orthorhombic ordered W<sub>0.25</sub>Mo<sub>0.75</sub>SSe [Pmm2], neutral antisite molybdenum on the selenium sublattice (next to 3 Mo), 24-atom supercell, referenced to the pure elements by SevenNet-0 (machine-learned potential) (remark: doubtful: it includes the strain energy of another functional's geometry) => formation energy 4.01 eV
tetragonal S4 Sn1 Zn2 [P-42m] by PET-MAD-S 1.6 (machine-learned potential) => elastic constant C44 41.90 GPa, highest zone-centre vibration of the computed cell 337.5 cm⁻¹, Poisson's ratio (Hill average) 0.268, longitudinal speed of sound in a polycrystal 4.621 km/s, transverse speed of sound in a polycrystal 2.602 km/s, elastic Debye temperature 305.9 K